Simulation summary

[HSE06] Si, titanium interstitial (Ti_i), net spin 3 μB at charge +1 and 2 μB at charge 0 (remark: this level is far from its measurements; such barriers missed their lab check, and real ones can be far lower): Marcus capture barrier (electron capture at charge +1) = 0.01 eV
[HSE06] monoclinic HfO2 (P21/c, monoclinic), oxygen self-interstitial (O_i), net spin 0 μB at charge 0 and 1 μB at charge -1 (remark: a lower electronic state was found; one charge is never the lowest (negative U); the carrier changes its orbital on the way; one vibration describes it poorly; the host also self-traps holes; from an extrapolated curve; such barriers missed their lab check, and real ones can be far lower): Marcus capture barrier (hole capture at charge -1) = 0.02 eV